Computed values

formula  symmetry  theory  remark  result
B₅AlSb₃As₃  #156  PBEsol  doubtful: the cell is unstable against strain in DFT  elastic constant C11 160.3 GPa; elastic constant C12 35.60 GPa; elastic constant C13 91.46 GPa; elastic constant C33 178.7 GPa; elastic constant C44 -27.54 GPa
Cr-Ir compound Cr₈Ir  #139  PET-OMat-S (machine-learned potential)  -  volume 12 Å³ per atom